DFT results

Task: estimate the DD-r2SCAN result for the P-S pair (P_{Ge}–S_{Ge}) in diamond-cubic germanium [Fd-3m, no. 227] (global-minimum configuration found for each charge state).
Answer: relaxation volume (charge +1, Fermi level at the valence band top) 1.2 Å³, relaxation volume (charge +1, Fermi level at the conduction band bottom) 9.0 Å³, slope of the formation energy with tensile biaxial strain in the (001) plane (charge +1, Fermi level at the valence band top) -7 meV/%, slope of the formation energy with tensile strain under uniaxial stress along [110] (charge +1, Fermi level at the valence band top, minimum over orientations) -65 meV/% and slope of the formation energy with tensile strain under uniaxial stress along [110] (charge +1, Fermi level at the valence band top, maximum over orientations) 58 meV/%

Q: What does HSE give for the Sr-W pair (Sr_{Hf}–W_{Hf}) in monoclinic hafnium(IV) oxide [P21/c, no. 14] (global-minimum configuration found for each charge state) (remark: not checked against measurements)?
A: The relaxation volume (charge -1, Fermi level at the valence band top) is 7.9 Å³ and the relaxation volume (charge -1, Fermi level at the conduction band bottom) is 7.9 Å³.